DFT results

Fe [Im-3m], in tension along [110], other stresses relaxed by DFT-PBEsol (remark: past the first instability in PBEsol) → magnetic moment (per 1-atom cell, at 30% tensile strain) 2.49 μB, magnetic moment (per 1-atom cell, at 32.5% tensile strain) 2.51 μB, magnetic moment (per 1-atom cell, at 35% tensile strain) 2.52 μB, magnetic moment (per 1-atom cell, at 37.5% tensile strain) 2.54 μB, magnetic moment (per 1-atom cell, at 40% tensile strain) 2.55 μB
cubic Ni [#225], shear plane (001), shear direction [110], remaining stresses zero by DFT-PBEsol → magnetic moment (per 1-atom cell, at 0% shear strain) 0.62 μB, magnetic moment (per 1-atom cell, at 1.4% shear strain) 0.62 μB, magnetic moment (per 1-atom cell, at 3.5% shear strain) 0.62 μB, magnetic moment (per 1-atom cell, at 7% shear strain) 0.62 μB, magnetic moment (per 1-atom cell, at 10.5% shear strain) 0.62 μB, magnetic moment (per 1-atom cell, at 14% shear strain) 0.62 μB
cubic AlNi3 [#221], L1_2 phase, under uniaxial tensile stress along [111] by DFT-PBEsol (remark: past the first instability in PBEsol) → magnetic moment (per 4-atom cell, at 27.5% tensile strain) 0.51 μB, magnetic moment (per 4-atom cell, at 30% tensile strain) 0.57 μB